DFT results

Within PBEsol+D3, CaSe2 in I4/mmm (+1% uniaxial strain along [001]) is found to have an energy relative to the unstrained structure of 0.403 meV/atom and a tension-positive uniaxial stress of 0.538 GPa.
Within PBE, MgCuSSe in P3m1 is found to have a calculated density of 3.721 g/cm^3, a mean nearest-neighbour distance of 2.363 angstrom, a unit-cell edge length a of 3.936 angstrom, a c-axis lattice parameter of 6.614 angstrom and an average nearest-neighbor distance at the 4-coordinate Cu site of 2.395 angstrom.